Simulation summary

Crystal & System & Method & Remark & Result \\
\hline
adsorbed CH₃CCHNCH₃ → adsorbed CH₃NCHCCH₂ + adsorbed H on θ-CuAl₂(101) with Al/Cu termination & - & harmonic transition-state theory on RPBE//rev-vdW-DF2 & - & log10 of the backward rate constant in s⁻¹ (300 °C, per site at unit coverages) 3.2 \\
clean (001) surface of anatase TiO₂ & etch step NF3(g) → 2 F (each on 1 Ti) + NF (on 1 O), with the surface's Ti-O and Ti-O parted (NF3 breaking its N-F bond), 1.28 nm² cell & HSE06-D3(BJ)//r2SCAN+rVV10 & not checked against measurements; the surface is metastable, as it has a lower form & activation barrier (from the adsorbed state) 0.57 eV; transition-state energy (relative to the separated reactants) 0.28 eV; reverse barrier 5.30 eV; overall barrier (largest rise from any state to a later one) 0.57 eV \\
the gas-phase oxygen transfer Rh(CH2CHCH2)(CO)2 + N2O → RhO(CH2CHCH2)(CO)2 + N2 & - & r2SCAN-D4//ωB97X-D3(BJ) & the same calculation in ωB97M-V missed its lab check on transition metals' reaction enthalpies; a species has a lower, rearranged form & reaction enthalpy at 298 K 48.2 kJ/mol \\
amorphous oxide of In and Zn in the atomic ratio 1:2 & O atom (bonded to 1 In and 3 Zn; 3.16 Å from the defect) at an O vacancy holding one H (charge -1; as H on metal; the missing O was bonded to 4 Zn; nearest metals Zn at 1.6 Å, Zn at 1.6 Å, Zn at 1.8 Å, Zn at 2.1 Å and Zn at 3.3 Å) & LAK on r2SCAN geometries & such values missed their lab check; a learned potential made the glass; it may ionize in a larger cell; metals trap two of the electrons, and in HSE06 such forms are almost never as stable as charge +1 & quadrupole coupling C_Q of ¹⁷O -1.53 MHz \\